Simulation summary

Calculations on the point defect F_O in HfZrO4 (HZO) (space group P-1) (an ordered alloy, on the 2i site with 1 Hf + 2 Zr + 1 O neighbours at a mean 2.20 Å) with r2SCAN meta-GGA yield a distance from the F atom to its nearest neighbour, Hf (charge 0) of 2.15 Å and a displacement of the F atom from the lattice site (charge 0) of 0.05 Å.